formula & space group & case & theory & remark & (1-/2-) thermodynamic transition level above the valence band edge [eV] & (1-/2-) thermodynamic transition level below the conduction band edge [eV] \\
\hline
ZnInGaO$_4$ (IGZO) & R3m & sodium atom occupying an indium lattice site & r2SCAN with HSE06 band edges + a polaron self-interaction correction & the host's gap may be too narrow; the carriers probably lie mostly on the host's atoms & 1.09 & 1.94 \\